Relaxed structures from a DFT study of interstitial H near the interface of Al2O3 on In0.5Ga0.5As(110)

They can include metastable forms and reference structures, such as a clean host or a free molecule. Learned potentials proposed many of the starting structures, and made any amorphous part.

A periodic cell (Al60As54Ga30H5In24O90, net moment 1 μB), relaxed in r2SCAN:
263
Lattice="11.849 0 0 0 12.4576 0 0.4713 -0.3127 30.4117" pbc="T T T"
As 1.619 3.969 0.22
As 7.589 7.907 0.178
As 1.644 8.072 0.219
As 1.62 12.233 0.356
Ga 3.083 6.012 0.539
As 7.684 3.904 0.58
Ga 9.033 1.778 0.67
Ga 8.988 9.868 0.669
Ga 9.051 5.991 0.78
As 7.737 12.1 0.807
Ga 2.68 1.91 0.934
Ga 2.732 10.122 0.928
H 8.537 12.095 2.092
In 0.217 3.939 2.443
In 0.252 8.029 2.441
In 6.146 7.981 2.381
In 0.149 12.177 2.531
In 6.015 3.936 2.595
As 4.431 6.001 2.63
As 10.44 10.059 2.65
As 10.458 1.848 2.669
As 4.392 1.888 2.69
As 4.462 10.029 2.659
In 5.845 12.208 2.691
As 10.466 5.99 2.761
As 1.707 3.912 4.645
As 1.727 8.033 4.639
As 7.612 8.045 4.606
Ga 8.985 1.83 4.685
As 7.641 3.913 4.676
Ga 3.112 5.975 4.692
Ga 9.013 5.999 4.741
Ga 3.082 10.1 4.723
Ga 8.977 10.113 4.654
As 1.716 12.184 4.667
As 7.594 12.209 4.688
Ga 3.039 1.833 4.759
In 11.943 3.902 6.702
In 6.037 8.045 6.698
In 11.942 8.057 6.675
As 10.341 10.133 6.724
In 11.949 12.2 6.718
As 4.432 1.829 6.811
As 10.351 1.818 6.772
In 6.047 3.897 6.753
As 4.444 5.966 6.771
As 10.354 5.978 6.81
As 4.447 10.127 6.785
In 6.032 12.214 6.784
Ga 3.031 1.841 8.845
As 1.663 3.907 8.821
Ga 3.041 5.978 8.792
As 1.681 8.06 8.773
As 7.627 8.055 8.801
Ga 3.048 10.133 8.816
Ga 8.985 10.134 8.781
As 1.682 12.212 8.82
Ga 8.996 1.828 8.852
As 7.634 3.897 8.856
Ga 8.989 5.983 8.857
As 7.631 12.215 8.864
As 4.435 5.969 10.835
In 11.936 8.064 10.842
As 4.393 1.838 10.927
In 6.015 3.887 10.909
In 11.935 3.9 10.916
As 10.339 5.98 10.938
In 6.018 8.049 10.861
As 4.438 10.131 10.87
As 10.329 10.146 10.852
In 5.992 12.236 10.904
In 11.944 12.217 10.896
As 10.327 1.827 10.975
Ga 8.871 10.183 12.836
Ga 3.103 5.976 12.882
As 1.731 8.048 12.886
Ga 3.107 10.12 12.932
Ga 3.073 1.848 13.016
Ga 8.923 1.841 13.039
As 1.716 3.917 12.986
Ga 8.926 5.972 12.966
As 7.581 8.06 12.97
As 1.748 12.197 12.956
As 7.515 12.251 13.043
As 7.552 3.914 13.051
In 11.825 8.06 14.807
As 10.284 10.138 14.797
In 11.895 12.177 14.918
As 10.319 5.944 14.998
As 4.377 6.012 14.996
As 4.422 10.116 15.046
As 10.443 1.848 15.064
In 12.019 3.952 15.093
In 6.019 8.044 15.077
As 4.409 1.885 15.163
In 6.007 3.933 15.189
In 6.004 12.233 15.242
Ga 2.586 6.348 16.659
Ga 2.699 9.939 16.792
Ga 8.989 10.072 16.858
Ga 2.808 1.996 17.036
As 1.658 12.243 16.992
As 7.911 -0.171 17.094
As 7.939 3.715 17.093
Ga 9.03 5.935 17.096
As 1.049 8.166 17.097
As 7.59 7.969 17.213
As 1.513 4.195 17.337
Ga 9.726 1.82 17.438
O 3.583 6.742 18.24
H 3.465 9.546 18.213
O 10.387 10.082 18.248
H 7.223 3.787 18.427
O 10.887 2.957 18.507
O 3.427 1.549 18.908
O 9.983 5.629 18.884
O 10.47 0.626 18.962
O 5.001 4.215 19.108
Al 11.034 11.467 19.137
Al 11.394 4.582 19.181
Al 2.145 0.234 19.325
Al 3.846 5.471 19.404
Al 3.883 8.094 19.362
O 5.294 9.201 19.532
Al 7.091 8.575 19.628
O 8.094 10.021 19.63
Al 9.796 9.235 19.714
O 0.809 11.306 19.779
O 8.82 7.804 19.885
Al 11.199 1.955 19.996
Al 4.039 2.838 19.97
O 6.316 11.764 19.953
O 2.811 4.257 20.217
O 3.262 11.359 20.173
O 1.13 1.479 20.263
Al 9.016 6.167 20.279
O 2.304 8.46 20.285
Al 4.949 10.756 20.317
O 5.958 2.445 20.401
Al 6.263 4.166 20.371
O 0.691 5.798 20.384
O 4.571 6.751 20.415
O 7.364 5.535 20.509
Al 1.935 10.195 20.512
O 11.337 8.685 20.629
O 10.111 10.886 20.71
Al 8.169 11.331 20.744
Al 6.345 0.823 20.755
O 10.941 3.724 20.784
Al 0.811 7.509 20.874
O 8.084 0.67 21.068
O 6.758 8.086 21.392
Al 1.688 4.751 21.494
Al 5.919 6.497 21.561
O 10.676 1.294 21.654
O 3.569 2.286 21.651
Al 1.883 1.924 21.791
O 5.42 4.678 21.855
O 9.839 6.067 21.888
Al 11.233 10.081 21.939
O 5.242 0.524 22.03
O 1.245 10.076 22.129
O 5.039 10.314 22.063
Al 9.025 1.551 22.226
Al 10.21 4.34 22.281
O 7.794 10.638 22.36
O 1.156 3.337 22.503
Al 6.51 9.388 22.549
O 8.748 3.276 22.619
O 2.64 5.58 22.708
O 0.587 7.184 22.687
O 1.438 0.626 22.931
Al 11.488 0.551 23.038
Al 4.837 2.091 22.987
Al 10.656 7.27 23.037
O 5.2 6.739 23.141
O 10.46 9.006 23.14
O 11.057 11.371 23.237
Al 4.771 11.72 23.202
Al 4.341 5.168 23.33
O 8.967 0.577 23.693
O 11.15 4.529 23.739
Al 2.007 9.783 23.696
O 2.905 8.292 23.819
O 6.46 2.073 23.863
Al 1.969 6.738 23.939
Al 7.97 11.542 23.938
O 4.296 3.545 24.02
O 4.097 0.841 24.115
Al 7.59 3.412 24.139
O 3.271 10.988 24.098
O 6.264 11.801 24.141
O 6.179 8.855 24.168
O 11.204 1.699 24.335
Al 0.482 3.143 24.299
Al 4.545 7.778 24.391
Al 2.359 0.729 24.456
Al 10.736 10.181 24.555
O 6.906 4.857 24.692
O 10.142 6.84 24.651
O 2.088 2.391 24.921
O 3.615 6.145 24.901
O 0.719 9.849 24.854
O 8.886 10.408 24.894
Al 9.536 1.401 25.228
Al 5.977 0.736 25.287
Al 11.238 5.456 25.325
O 8.834 3.034 25.359
O 0.915 6.524 25.416
Al 3.706 2.958 25.576
O 7.716 0.55 25.919
O 12.113 3.957 25.858
Al 6.585 8.626 25.894
Al 3.383 11.189 25.924
O 2.079 -0.063 25.987
O 7.543 7.129 26.1
O 4.841 8.313 26.095
Al 9.3 7.136 26.205
O 4.993 1.924 26.314
Al 6.845 5.444 26.326
O 10.807 10.56 26.305
O 4.983 11.662 26.273
O 2.987 4.124 26.741
Al 3.761 5.756 26.651
Al 0.705 10.167 26.689
Al 9.003 10.28 26.714
O 10.197 5.733 26.804
O 2.576 9.894 26.765
O 10.111 1.449 26.865
O 7.153 9.973 26.874
O 5.354 5.599 27.081
Al 8.998 3.235 27.156
Al 1.154 6.965 27.201
O 9.496 8.588 27.165
Al 1.308 3.811 27.277
O 2.895 7.125 27.42
O 7.714 4.448 27.533
O 12.252 8.543 27.47
Al 3.746 8.716 27.469
Al 7.943 0.471 27.688
Al 5.789 10.877 27.668
Al 1.769 0.471 27.753
O 0.948 2.095 27.798
O 0.519 11.636 27.929
O 0.77 5.383 27.981
O 9.077 11.59 27.963
Al 4.948 1.329 28.073
Al 11.078 1.973 28.225
O 8.053 2.118 28.216
O 10.425 3.611 28.222
O 6.3 0.018 28.28
O 3.386 0.645 28.258
O 4.765 9.717 28.43
Al 10.871 5.366 28.539
Al 10.759 8.53 28.46
Al 10.733 11.626 28.76
Al 6.954 3.398 28.874
O 5.411 2.698 28.985
O 10.714 6.986 29.112
O 10.687 0.827 29.507
O 10.614 9.981 29.463
H 4.623 5.693 29.803
H 10.683 4.935 30.228

A periodic cell (Al60As54Ga30H5In24O90, charge +1), relaxed in r2SCAN:
263
Lattice="11.849 0 0 0 12.4576 0 0.4713 -0.3127 30.4117" pbc="T T T"
As 1.525 4 0.197
As 7.457 8.087 0.181
As 1.518 8.051 0.267
As 1.51 12.286 0.332
As 7.742 4.011 0.523
Ga 3.011 6.013 0.51
Ga 9.083 1.821 0.675
Ga 8.955 9.97 0.72
Ga 2.614 10.172 0.844
As 7.718 12.191 0.792
Ga 2.635 1.942 0.87
Ga 8.673 6.213 1.084
H 8.486 12.201 2.099
In 6.012 8.082 2.448
In 0.184 3.975 2.456
As 4.357 1.957 2.614
In 6.001 4.002 2.571
As 4.371 6.041 2.586
In 0.213 8.111 2.554
As 4.337 10.112 2.59
In 0.118 12.233 2.563
As 10.431 1.901 2.693
As 10.419 6.054 2.727
As 10.393 10.129 2.681
In 5.787 12.261 2.676
As 1.666 3.987 4.638
As 7.556 8.109 4.603
Ga 3.017 1.912 4.729
Ga 8.928 1.88 4.698
As 7.585 3.966 4.665
Ga 3.088 6.029 4.693
As 1.708 8.091 4.687
Ga 3.038 10.175 4.73
Ga 8.918 10.182 4.684
As 1.688 12.26 4.668
As 7.524 12.264 4.674
Ga 8.947 6.05 4.753
In 11.904 3.959 6.716
In 5.997 8.109 6.729
In 11.9 8.124 6.722
As 10.302 10.201 6.722
In 11.915 12.269 6.735
As 4.388 1.895 6.783
As 10.306 1.878 6.752
In 6.005 3.957 6.774
As 4.41 6.029 6.759
As 10.316 6.04 6.786
As 4.411 10.192 6.77
In 5.99 12.281 6.808
Ga 2.996 1.903 8.844
As 1.63 3.97 8.812
As 7.603 3.959 8.849
Ga 3.006 6.041 8.796
As 1.649 8.124 8.79
As 7.603 8.121 8.799
Ga 3.016 10.197 8.825
Ga 8.954 10.205 8.8
As 1.65 12.273 8.818
Ga 8.965 1.89 8.855
Ga 8.955 6.043 8.858
As 7.595 12.28 8.863
As 4.411 6.038 10.816
As 4.368 1.898 10.906
As 10.303 1.889 10.943
In 5.984 3.95 10.919
In 11.911 3.957 10.928
As 10.319 6.042 10.918
In 5.995 8.115 10.875
In 11.911 8.134 10.878
As 4.415 10.197 10.86
As 10.3 10.209 10.855
In 5.971 12.3 10.933
In 11.918 12.278 10.915
Ga 3.071 6.052 12.869
As 1.712 8.131 12.906
Ga 8.844 10.25 12.856
Ga 3.063 1.898 13.021
Ga 8.916 1.891 13.025
As 1.718 3.981 12.967
As 7.527 3.963 13.037
Ga 8.894 6.022 12.951
As 7.558 8.115 12.969
Ga 3.11 10.197 12.955
As 1.73 12.255 12.956
As 7.495 12.313 13.05
In 11.782 8.142 14.822
As 10.237 10.207 14.826
In 11.855 12.236 14.91
As 10.44 1.927 15.004
As 10.315 6.002 14.957
As 4.335 6.068 14.976
As 4.465 10.231 15.049
As 4.42 1.904 15.145
In 12 3.997 15.057
In 5.979 8.106 15.079
In 5.962 3.998 15.182
In 6.151 -0.124 15.365
Ga 2.541 6.348 16.651
Ga 2.727 9.942 16.768
Ga 8.938 10.245 16.906
Ga 2.803 1.962 17.006
As 7.909 3.78 17.013
Ga 8.986 5.986 17.028
As 1.648 12.227 16.971
As 1.047 8.192 17.094
As 7.586 8.042 17.177
Ga 9.594 1.725 17.333
As 1.484 4.166 17.32
As 7.806 -0.068 17.428
O 3.558 6.702 18.229
H 3.476 9.519 18.204
O 10.384 10.036 18.255
H 7.205 3.857 18.357
O 10.771 2.858 18.452
O 9.976 5.578 18.829
O 3.427 1.503 18.889
O 10.498 0.531 18.992
O 4.994 4.162 19.082
Al 11.338 4.466 19.061
Al 11.049 11.396 19.153
Al 2.145 0.19 19.301
Al 3.884 8.046 19.347
Al 3.834 5.418 19.373
Al 7.094 8.522 19.6
O 5.287 9.146 19.558
Al 9.792 9.178 19.709
O 8.106 9.95 19.663
O 8.823 7.737 19.849
O 0.833 11.243 19.767
Al 11.184 1.875 19.943
Al 4.044 2.784 19.947
O 6.327 11.659 20.068
O 2.819 4.194 20.203
Al 9.028 6.104 20.228
O 3.277 11.328 20.199
O 1.132 1.428 20.25
Al 6.269 4.116 20.324
O 2.321 8.428 20.295
O 5.957 2.396 20.389
O 0.726 5.775 20.391
O 4.579 6.686 20.39
Al 4.94 10.684 20.355
O 7.374 5.48 20.491
Al 1.956 10.159 20.516
Al 6.363 0.777 20.736
O 10.977 3.671 20.724
O 11.323 8.618 20.663
O 10.123 10.83 20.731
Al 8.157 11.294 20.723
Al 0.832 7.47 20.847
O 8.094 0.629 21.086
O 6.776 8.032 21.377
Al 1.694 4.707 21.461
Al 5.94 6.443 21.523
O 3.583 2.227 21.639
O 10.7 1.267 21.669
Al 1.892 1.875 21.765
O 5.442 4.622 21.837
O 9.861 6.017 21.85
Al 11.236 10.042 21.942
O 5.299 0.505 22.066
O 1.249 10.049 22.135
O 5.044 10.268 22.115
Al 9.047 1.504 22.223
Al 10.252 4.291 22.217
O 7.816 10.583 22.368
O 1.181 3.289 22.502
Al 6.532 9.332 22.525
O 8.788 3.237 22.607
O 2.661 5.529 22.689
O 0.613 7.167 22.682
O 1.458 0.596 22.944
Al 11.51 0.512 23.038
Al 4.866 2.067 22.957
Al 10.672 7.245 22.961
O 5.22 6.702 23.108
O 10.474 8.973 23.166
Al 4.822 11.7 23.227
Al 4.364 5.128 23.284
O 11.074 11.334 23.271
O 8.977 0.54 23.711
O 11.174 4.482 23.699
Al 2.028 9.763 23.685
O 2.939 8.275 23.815
O 6.496 2.068 23.88
Al 2.007 6.719 23.869
Al 8.007 11.478 23.913
O 4.326 3.514 24.001
O 4.132 0.842 24.139
Al 7.644 3.405 24.104
O 3.276 10.986 24.11
O 6.215 8.816 24.159
O 6.313 11.787 24.193
Al 0.503 3.094 24.269
O 11.226 1.651 24.355
Al 4.584 7.742 24.364
Al 2.393 0.678 24.459
O 10.169 6.8 24.601
Al 10.764 10.133 24.568
O 6.961 4.849 24.664
O 3.666 6.119 24.886
O 0.757 9.816 24.878
O 8.91 10.376 24.939
O 2.102 2.347 24.957
Al 9.556 1.383 25.227
Al 11.282 5.441 25.231
Al 6.071 0.78 25.259
O 8.869 3.027 25.351
O 0.96 6.49 25.356
Al 3.76 2.885 25.536
O 12.115 3.94 25.838
Al 6.61 8.611 25.876
Al 3.396 11.127 25.931
O 2.123 -0.098 26.013
O 7.771 0.587 25.972
O 7.581 7.114 26.068
Al 9.325 7.14 26.128
O 4.877 8.283 26.085
O 5.05 1.885 26.327
Al 6.903 5.415 26.294
O 4.984 11.571 26.318
O 10.822 10.394 26.355
Al 3.852 5.71 26.617
O 3.07 4.082 26.704
Al 0.733 10.087 26.707
O 10.286 5.803 26.786
O 2.59 9.826 26.796
Al 9.023 10.219 26.758
O 10.147 1.54 26.882
O 7.188 9.918 26.917
O 5.435 5.562 27.1
Al 1.262 6.919 27.085
Al 9.027 3.141 27.156
Al 1.4 3.74 27.178
O 9.5 8.47 27.275
O 2.967 7.07 27.409
O 7.79 4.415 27.498
O 12.263 8.412 27.508
Al 3.804 8.668 27.468
Al 7.952 0.438 27.734
Al 5.802 10.824 27.697
Al 1.807 0.429 27.759
O 0.99 2.072 27.784
O 0.861 5.347 27.91
O 0.536 11.585 27.912
O 9.131 11.574 27.965
Al 4.982 1.3 28.079
O 6.319 -0.03 28.31
O 3.408 0.653 28.303
Al 11.139 1.967 28.257
O 8.088 2.087 28.28
O 10.447 3.619 28.331
Al 10.991 5.275 28.304
Al 10.785 8.47 28.497
O 4.795 9.649 28.474
Al 6.976 3.41 28.839
Al 10.778 11.591 28.78
O 5.451 2.68 28.984
O 10.908 6.799 29.311
O 10.731 0.807 29.51
O 10.643 9.919 29.478
H 4.514 5.751 29.745
H 11.718 6.904 29.899

A periodic cell (Al60As54Ga30H5In24O90, charge -1), relaxed in r2SCAN:
263
Lattice="11.849 0 0 0 12.4576 0 0.4713 -0.3127 30.4117" pbc="T T T"
As 7.696 7.892 0.103
As 1.674 3.912 0.234
As 1.693 8.014 0.227
As 1.685 12.195 0.337
Ga 3.136 5.949 0.53
Ga 9.138 1.675 0.614
As 7.765 3.812 0.565
Ga 9.073 9.888 0.591
Ga 9.012 5.936 0.828
As 7.778 12.056 0.801
Ga 2.75 1.864 0.935
Ga 2.785 10.082 0.89
H 8.55 12.052 2.104
In 6.227 7.949 2.339
In 0.285 3.885 2.447
In 0.298 7.997 2.442
In 0.223 12.137 2.513
As 10.519 1.798 2.641
In 6.089 3.893 2.589
As 4.51 5.967 2.604
As 4.521 9.983 2.621
As 10.494 10.034 2.607
As 4.459 1.854 2.689
As 10.518 5.941 2.736
In 5.893 12.167 2.695
As 1.768 3.898 4.645
As 1.779 8.007 4.63
As 7.676 8.027 4.574
Ga 9.039 10.098 4.627
Ga 9.044 1.801 4.661
As 7.7 3.887 4.67
Ga 3.183 5.959 4.675
Ga 9.07 5.974 4.728
Ga 3.143 10.071 4.703
As 1.78 12.16 4.653
As 7.644 12.186 4.681
Ga 3.099 1.816 4.756
As 10.406 1.811 6.744
In 0.149 3.899 6.702
In 6.098 3.89 6.748
In 6.095 8.042 6.678
In 0.147 8.053 6.675
As 10.392 10.129 6.705
In 0.159 12.193 6.708
As 4.481 1.823 6.808
As 4.499 5.964 6.758
As 10.405 5.975 6.796
As 4.498 10.12 6.769
In 6.085 12.207 6.786
Ga 9.049 1.839 8.833
Ga 3.076 1.85 8.848
As 1.711 3.92 8.817
As 7.679 3.908 8.845
Ga 3.091 5.992 8.787
As 1.727 8.072 8.77
As 7.674 8.068 8.784
Ga 3.097 10.144 8.812
Ga 9.034 10.149 8.775
As 1.727 12.22 8.814
Ga 9.036 5.994 8.85
As 7.675 12.227 8.86
As 4.475 6.003 10.827
In 11.977 8.098 10.846
As 4.429 1.864 10.925
As 10.368 1.855 10.944
In 6.051 3.914 10.903
In 11.977 3.925 10.917
As 10.381 6.009 10.93
In 6.062 8.082 10.854
As 4.478 10.163 10.866
As 10.362 10.172 10.852
In 11.983 12.241 10.897
In 6.037 12.266 10.915
Ga 3.124 6.032 12.873
As 1.759 8.111 12.893
Ga 8.898 10.233 12.851
Ga 3.109 1.88 13.03
Ga 8.972 1.874 13.022
As 7.58 3.946 13.033
As 1.76 3.965 12.979
Ga 8.947 6.007 12.957
As 7.607 8.099 12.968
Ga 3.158 10.18 12.952
As 1.771 12.236 12.962
As 7.545 12.298 13.044
In 11.814 8.136 14.796
As 10.265 10.202 14.839
In 11.889 12.232 14.918
As 10.475 1.926 15.018
As 10.332 6.006 14.989
As 4.372 6.069 14.991
In 12.028 4.005 15.065
In 6.02 8.103 15.075
As 4.503 10.227 15.051
As 4.456 1.913 15.157
In 6.006 3.999 15.168
In 6.181 -0.123 15.348
Ga 2.563 6.367 16.657
Ga 2.75 9.966 16.763
Ga 8.94 10.252 16.912
Ga 2.829 2 17.018
As 7.918 3.796 17.028
As 1.697 12.258 16.959
Ga 8.981 6.012 17.063
As 1.068 8.219 17.07
As 7.579 8.064 17.206
Ga 9.611 1.737 17.345
As 1.49 4.198 17.335
As 7.812 -0.058 17.418
H 3.449 9.554 18.224
H 7.166 3.867 18.344
O 3.546 6.746 18.252
O 10.351 10.058 18.289
O 10.772 2.917 18.464
O 3.411 1.545 18.909
O 9.935 5.63 18.87
O 10.494 0.576 18.959
O 4.954 4.219 19.109
Al 11.303 4.528 19.114
Al 10.995 11.428 19.193
Al 2.114 0.221 19.3
Al 3.793 5.471 19.412
Al 3.829 8.092 19.379
Al 7.048 8.553 19.649
O 5.252 9.174 19.562
Al 9.742 9.212 19.746
O 8.057 9.985 19.698
O 0.796 11.288 19.755
Al 11.156 1.92 19.946
O 8.767 7.775 19.892
Al 4.004 2.839 19.968
O 6.283 11.707 20.057
O 1.103 1.472 20.233
O 2.767 4.253 20.224
O 3.23 11.353 20.2
Al 8.98 6.144 20.279
O 2.254 8.461 20.316
Al 4.902 10.722 20.347
O 5.928 2.452 20.403
Al 6.216 4.173 20.368
O 0.652 5.819 20.414
O 4.509 6.746 20.441
O 7.324 5.524 20.525
Al 1.894 10.196 20.534
Al 6.32 0.824 20.733
O 10.9 3.717 20.746
O 11.265 8.659 20.697
O 10.078 10.869 20.753
Al 8.103 11.327 20.765
Al 0.763 7.507 20.932
O 8.051 0.671 21.086
O 6.711 8.072 21.429
Al 1.627 4.751 21.483
O 10.656 1.288 21.635
Al 5.86 6.493 21.587
O 3.541 2.29 21.652
Al 1.856 1.911 21.755
O 5.354 4.683 21.85
O 9.793 6.061 21.902
O 5.226 0.552 22.032
Al 11.163 10.057 21.998
O 1.183 10.084 22.146
O 4.997 10.301 22.094
Al 9.012 1.547 22.224
Al 10.193 4.334 22.254
O 7.774 10.63 22.404
O 1.116 3.314 22.468
O 8.747 3.269 22.643
Al 6.479 9.39 22.579
O 2.539 5.58 22.733
O 0.519 7.192 22.749
O 1.419 0.613 22.907
Al 11.465 0.539 23.015
Al 4.837 2.112 22.97
Al 10.592 7.258 23.082
O 5.13 6.716 23.177
O 10.423 8.998 23.242
Al 4.757 11.741 23.183
Al 4.232 5.17 23.306
O 10.996 11.376 23.27
O 8.954 0.592 23.699
O 11.145 4.528 23.703
Al 1.964 9.821 23.708
O 6.456 2.083 23.874
O 2.813 8.306 23.856
O 4.294 3.561 24.006
Al 1.865 6.736 24.016
Al 7.949 11.569 23.968
O 4.094 0.875 24.126
O 3.246 11.029 24.072
O 6.235 11.806 24.134
Al 0.463 3.127 24.241
Al 7.625 3.381 24.178
O 6.11 8.842 24.187
O 11.197 1.695 24.303
Al 2.347 0.734 24.426
Al 4.45 7.769 24.407
Al 10.699 10.22 24.632
O 10.072 6.769 24.689
O 6.964 4.817 24.773
O 2.076 2.4 24.889
O 3.489 6.153 24.911
O 0.684 9.985 24.871
O 8.87 10.445 24.943
Al 5.966 0.746 25.277
Al 9.564 1.364 25.252
Al 11.189 5.393 25.313
O 8.896 3.012 25.412
Al 3.72 2.938 25.544
O 0.796 6.5 25.514
O 12.051 3.886 25.821
O 7.7 0.535 25.878
Al 6.493 8.597 25.907
Al 3.415 11.228 25.89
O 2.115 -0.026 25.98
O 7.453 7.112 26.125
O 4.76 8.285 26.108
Al 9.203 7.022 26.217
O 5.011 1.942 26.32
O 5.001 11.691 26.278
Al 6.716 5.46 26.358
O 10.763 10.544 26.443
O 2.983 4.071 26.703
Al 3.608 5.766 26.662
O 2.616 9.946 26.717
Al 8.906 10.228 26.741
Al 0.768 10.257 26.68
O 10.228 1.054 26.817
O 9.964 5.452 26.761
O 7.088 9.922 26.885
Al 8.971 3.572 27.121
O 5.214 5.629 27.057
O 9.457 8.506 27.123
Al 1.319 3.691 27.166
Al 0.976 6.955 27.447
O 0.519 8.698 27.435
O 2.775 7.13 27.475
Al 3.672 8.715 27.478
Al 7.967 0.51 27.634
O 7.589 4.56 27.633
Al 1.807 0.475 27.748
Al 5.771 10.89 27.686
O 0.933 2.046 27.772
O 0.577 11.652 27.908
O 0.835 5.165 27.977
O 8.939 11.524 27.989
Al 4.972 1.338 28.07
Al 11.04 1.865 28.12
O 8.113 2.2 28.055
O 10.421 3.501 28.201
O 6.321 0.044 28.267
O 3.41 0.667 28.274
Al 10.825 8.603 28.282
O 4.725 9.722 28.427
Al 10.955 5.215 28.464
O 11.192 6.947 28.529
Al 10.693 11.603 28.512
Al 6.987 3.358 28.887
O 5.451 2.664 29.034
O 10.668 0.749 29.436
O 10.612 9.978 29.356
H 4.672 5.649 29.792
H 10.651 5.149 30.112
